Computed values

Within transition-state theory on r²SCAN+rVV10, the reaction O-H* + MoCl5 → O-MoCl4* + HCl at a full inhibitor layer of benzotriazole (bound by benzotriazole + OH* → C6H4N3* + H2O; 2.1 per nm²), less one molecule per cell, on amorphous SiO2 with 4.1 OH per 100 Å² of surface (1.45 nm² slab cell, gas phase at 10 Pa) (remark: not checked against measurements; one patch of a glass that a learned potential made; the reference layer relaxed to a lower form; the slab has a lower form; with estimated vibrations) is found to have a log10 of the net turnover frequency in s⁻¹ at 250 °C, neglecting competing reactions of 0.9, a log10 of the net turnover frequency in s⁻¹ at 400 °C, neglecting competing reactions of 0.5 and a log10 of the net turnover frequency in s⁻¹ at 550 °C, neglecting competing reactions of 0.3.

Within transition-state theory on rev-vdW-DF2//r²SCAN+rVV10, the reaction Hf(OtBu)4 → Hf(OtBu)3* + OtBu* (Hf(OtBu)4 = tetrakis(tert-butoxo)hafnium) at a full inhibitor layer of butanethiol (bound by BuSH → C4H9S* + ½ H2; 5.7 per nm²), less one molecule per cell, on clean Ru(0001) (1.57 nm² slab cell, gas phase at 10 Pa) (remark: not checked against measurements; from a constrained structure, not a true saddle; the final products' energy is unknown; the inhibitors move aside, over an unknown barrier; with estimated vibrations) is found to have a log10 of the net turnover frequency in s⁻¹ at 150 °C, neglecting competing reactions of -80.5, a log10 of the net turnover frequency in s⁻¹ at 250 °C, neglecting competing reactions of -66.2 and a log10 of the net turnover frequency in s⁻¹ at 350 °C, neglecting competing reactions of -56.4.

Within transition-state theory on HSE06-D3(BJ)//r²SCAN+rVV10, the reaction N-H* + Hf(NO3)4 → N-Hf(NO3)3* + HNO3 on β-Si3N4(0001) with 6.0 OH and 6.0 NH per nm² (1.50 nm² cell, gas at 10 Pa) (remark: r2SCAN+rVV10 missed its lab check on sticking probabilities; includes a surface proton's move; other bonds change too; the slab has a lower form; with estimated vibrations) is found to have a log10 of the net turnover frequency in s⁻¹ at 150 °C, neglecting competing reactions of -15.8, a log10 of the net turnover frequency in s⁻¹ at 250 °C, neglecting competing reactions of -10.8, a log10 of the net turnover frequency in s⁻¹ at 350 °C, neglecting competing reactions of -9.3 and a log10 of the net turnover frequency in s⁻¹ at 450 °C, neglecting competing reactions of -8.5.

The reaction MoO2Br2 → MoO2Br* + Br* at a full inhibitor layer of bis(dimethylamino)dimethylsilane (bound by SiMe2(NMe2)2 + H* → SiC4H12N* + C2H7N; 1.8 per nm²), less one molecule per cell, on amorphous Al2O3 with 7.2 OH per nm² (1.11 nm² cell, gas at 10 Pa) was studied in transition-state theory on r²SCAN+rVV10 (remark: not checked against measurements; one patch of a glass that a learned potential made; the product can fall back, so it assumes a further step that takes 1 s; the slab has a lower form; with estimated vibrations), where its log10 of the net turnover frequency in s⁻¹ at 250 °C, neglecting competing reactions equals -3.5, its log10 of the net turnover frequency in s⁻¹ at 400 °C, neglecting competing reactions equals -5.4 and its log10 of the net turnover frequency in s⁻¹ at 550 °C, neglecting competing reactions equals -7.0.

Within transition-state theory on optB88-vdW//r²SCAN+rVV10, the reaction MoCl5 → MoCl4* + Cl* at a full inhibitor layer of pyridine (bound by pyridine → C5H4N* + ½ H2; 4.7 per nm²) on clean W(110) (1.48 nm² slab cell, gas phase at 10 Pa) (remark: not checked against measurements; each molecule is taken to wait as the bound ion; from a constrained structure, not a true saddle; the adsorbed precursor is ionized, so this holds only at about one per cell; the inhibitors move aside, over an unknown barrier; the product can fall back, so it assumes a further step that takes 1 s; the top may be a constrained point on the way into the layer; with estimated vibrations) is found to have a log10 of the net turnover frequency in s⁻¹ at 250 °C, neglecting competing reactions of -7.7, a log10 of the net turnover frequency in s⁻¹ at 400 °C, neglecting competing reactions of -6.2 and a log10 of the net turnover frequency in s⁻¹ at 550 °C, neglecting competing reactions of -6.4.